crystal; symmetry; functional; total (electronic + ionic) dielectric constant; measured
ZnMoO4; P-1; r²SCAN; 8; static permittivity = 8.67 (ceramic, microwave frequency)
LuTiO3Br; C2/m; HSE06; 19; -
Gd2Mo3O12; P-421m; r2SCAN, with HSE06's ε∞; 8; Gd2Mo3O12 (Pba2): static permittivity = 10 (298 K, constant stress (free))